First-principles data

Compound	Symmetry	System	Theory	Atomic volume [Å³ per atom]
Ta3Bi4	I4/mmm	-	PBEsol	25.0
RbLuTe2	P63/mmc	-	LDA	33.5
TiNb3Co2Si4	C2	-	N12	13.9
Co3Pt2	P-3m1	(0001) plane strained biaxially by -1.5%	PBEsol	12.4